Computed values

underdense amorphous InGaZnO<sub>4</sub> of density 5.53 g/cm³, O atom (bonded to 1 In, 1 Ga and 1 Zn; to 1 In, 1 Ga and 2 Zn without the defect; 2.67 Å from the defect) at an O vacancy holding one H (charge +1; as H on metal; the missing O was bonded to 1 In and 2 Zn; nearest metals Zn at 1.5 Å, Zn at 1.6 Å, In at 2.5 Å, Ga at 2.9 Å and Zn at 3.4 Å) by DFT-r2SCAN (remark: not checked against measurements; a learned potential made the glass; without the cell's charged background, about 0.2 eV higher per unit of positive charge; with the core hole its sign may differ) -> initial-state contribution to the O 1s binding energy shift from the average over O atoms in the defect-free film -0.25 eV, initial-state O 1s core-level binding energy shift relative to the same atom in the defect-free structure -0.65 eV